Within r2SCAN, Sc2InN3 in P-3m1 (-1% biaxial strain in the (10-10) plane) is found to have a frequency of the lowest Γ-point optical mode (negative values denote imaginary frequencies) of 81.55 1/cm, a one-third of the trace of the high-frequency dielectric tensor of 8.432 and an orientationally averaged refractive index in the long-wavelength limit of 2.904. InGaSe2 in R3m (at 2 GPa) was studied in rVV10, where its frequency of the lowest Γ-point optical mode (negative values denote imaginary frequencies) equals 46.70 1/cm.